Calculated properties

Si2H6* → SiH3SiH2* + H* on Mo(110) precovered with 4.5 N(CH3)2/nm², periodic surface cell of 1.12 square nanometres
functional: harmonic transition-state theory on RPBE//rev-vdW-DF2
remark: the layer rearranges into a higher form than its reference, and a lower one may exist; an adsorbed state may be short-lived; the saddle is mainly another motion than the bond's breaking
log10 kb (s⁻¹ per site, unit coverages) at 300 °C: -10.0